DFT results

According to transition-state theory on r²SCAN+rVV10, the reaction Hf(MeCp)2Me(OMe) → C14H19HfO* + H* (by C-H scission; Hf(MeCp)2Me(OMe) = methoxo(methyl)bis(methylcyclopentadienyl)hafnium) at a full inhibitor layer of acetic acid (bound by AcOH → C2H3O2* + ½ H2; 7.4 per nm²) on bare W(110) (1.48 nm² cell, gas at 10 Pa) (remark: not checked against measurements; from a constrained structure, not a true saddle; the inhibitors move aside, over an unknown barrier; with estimated vibrations) has an Arrhenius activation energy E$_a$ with the adsorbed state as initial state, T = 250 °C of 4.52 eV, a log10(ν / s⁻¹) of the reaction out of the adsorbed state at 250 °C of 10.7, a common logarithm of the forward reaction rate coefficient (per second, from the adsorbed state) at 250 °C of -32.8 and a log10 of the reactive sticking coefficient at 250 °C of -46.4.
At the transition-state theory on r²SCAN+rVV10 level, the reaction Ru(EtCp)2 → C14H17Ru* + H* (by C-H scission; Ru(EtCp)2 = bis(ethylcyclopentadienyl)ruthenium) at a full inhibitor layer of thiophene (bound by thiophene → C4H4S*; 2.5 per nm²) on clean (0001) facet of Ru (1.57 nm² cell, gas at 10 Pa) (remark: not checked against measurements; with estimated vibrations) shows an Arrhenius activation energy E$_a$ with the adsorbed state as initial state, T = 250 °C of 0.65 eV, a log10(ν / s⁻¹) of the reaction out of the adsorbed state at 250 °C of 12.8, a common logarithm of the forward reaction rate coefficient (per second, from the adsorbed state) at 250 °C of 6.6, a log10(k_−1/s⁻¹) for the reverse step at 250 °C of 12.7 and a log10 of the reactive sticking coefficient at 250 °C of -3.0.
At the transition-state theory on HSE06-D3(BJ)//r²SCAN+rVV10 level, the reaction Ge2H6 → Ge2H5* + H* (with the H going to the surface's O, opening one of the surface's Si-O bonds) on dehydrated amorphous SiO$_2$ with 1.4 free OH groups per nm² and strained, exposed Si atoms (1.45 nm² cell, gas at 10 Pa) (remark: r2SCAN+rVV10 missed its lab check on sticking probabilities; one patch of a glass that a learned potential made; the slab has a lower form) shows an Arrhenius activation energy E$_a$ with the adsorbed state as initial state, T = 250 °C of 1.33 eV, a common logarithm of the forward reaction rate coefficient (per second, from the adsorbed state) at 250 °C of -0.1, a log10(k_−1/s⁻¹) for the reverse step at 250 °C of -6.7 and a log10 of the reactive sticking coefficient at 250 °C of -10.5.
According to transition-state theory on rev-vdW-DF2//r²SCAN+rVV10, the reaction [C5HF6O2]* + Mo(CO)6 → [C5HF6O2]Mo(CO)5* + CO at a full inhibitor layer of hexafluoroacetylacetone (enol) (bound by Hhfac + OH* → C5HO2F6* + H2O; 2.7 per nm²) on amorphous Al2O3 with 7.2 OH per nm² (1.11 nm² cell, gas at 10 Pa) (remark: not checked against measurements; from a constrained structure, not a true saddle; one patch of a glass that a learned potential made; the slab has a lower form; with estimated vibrations) has an Arrhenius activation energy E$_a$ with the adsorbed state as initial state, T = 250 °C of 1.93 eV, a common logarithm of the forward reaction rate coefficient (per second, from the adsorbed state) at 250 °C of -6.3, a log10(k_−1/s⁻¹) for the reverse step at 250 °C of 7.4 and a log10 of the reactive sticking coefficient at 250 °C of -19.9.
According to transition-state theory on optB88-vdW//r²SCAN+rVV10, the reaction MoCl5 → MoCl4* + Cl* at a full inhibitor layer of hexafluoroacetylacetone (enol) (bound by Hhfac → C5HO2F6* + ½ H2; 2.6 per nm²) on clean (110) facet of Mo (1.54 nm² cell, gas at 10 Pa) (remark: not checked against measurements; from a constrained structure, not a true saddle; the top may be a constrained point on the way into the layer; with estimated vibrations) has an Arrhenius activation energy E$_a$ with the adsorbed state as initial state, T = 400 °C of 1.08 eV, a common logarithm of the forward reaction rate coefficient (per second, from the adsorbed state) at 400 °C of 4.1 and a log10(r$_{fwd}$ / s⁻¹) per site at 400 °C, reverse reaction neglected of -5.1.
According to transition-state theory on rev-vdW-DF2//r²SCAN+rVV10, the reaction [C2H3O2]* + Ru(C6H6)(chd) → [C2H3O2]Ru(C6H6)* + chd (Ru(C6H6)(chd) = (benzene)(1,3-cyclohexadiene)ruthenium) at a full inhibitor layer of acetic acid (bound by AcOH → C2H3O2* + ½ H2; 5.6 per nm²) on bare TiN(100) (1.78 nm² cell, gas at 10 Pa) (remark: not checked against measurements; a higher saddle may lie on the way; from a constrained structure, not a true saddle; the constraint may raise the top; with estimated vibrations) has an Arrhenius activation energy E$_a$ with the adsorbed state as initial state, T = 250 °C of 4.51 eV, a common logarithm of the forward reaction rate coefficient (per second, from the adsorbed state) at 250 °C of -30.5 and a log10 of the reactive sticking coefficient at 250 °C of -45.3.
At the transition-state theory on optB88-vdW//r²SCAN+rVV10 level, the reaction O-H* + Hf(MeCp)2Me(OMe) → O-Hf(MeCp)2(OMe)* + CH4 (Hf(MeCp)2Me(OMe) = methoxo(methyl)bis(methylcyclopentadienyl)hafnium) on a-Ta$_2$O$_5$ with a surface OH coverage of 4.7 per nm² (1.27 nm² cell, gas at 10 Pa) (remark: r2SCAN+rVV10 missed its lab check on sticking probabilities; one patch of a glass that a learned potential made; the adsorbed molecule has a nearly broken bond; the slab has a lower form) shows an Arrhenius activation energy E$_a$ with the adsorbed state as initial state, T = 250 °C of 0.49 eV and a common logarithm of the forward reaction rate coefficient (per second, from the adsorbed state) at 250 °C of 7.8.
According to transition-state theory on HSE06-D3(BJ)//r²SCAN+rVV10, the reaction N-H* + Hf(NMe2)4 → N-Hf(NMe2)3* + HNMe2 (Hf(NMe2)4 = tetrakis(dimethylamido)hafnium) at a full inhibitor layer of trichloro(propyl)silane (bound by Si(nPr)Cl3 + H* → SiC3H7Cl2* + HCl; 2.6 per nm²) on amorphous Si$_3$N$_4$ with surface densities of 4.3 NH$_2$ and 4.3 NH per nm² (1.16 nm² cell, gas at 10 Pa) (remark: not checked against measurements; an unconfirmed saddle; its edge-sharing tetrahedra may be unusually reactive; one patch of a glass that a learned potential made; the slab has a lower form; with estimated vibrations) has an Arrhenius activation energy E$_a$ with the adsorbed state as initial state, T = 250 °C of 2.54 eV, a common logarithm of the forward reaction rate coefficient (per second, from the adsorbed state) at 250 °C of -15.9, a log10(k_−1/s⁻¹) for the reverse step at 250 °C of 8.1 and a log10 of the reactive sticking coefficient at 250 °C of -28.2.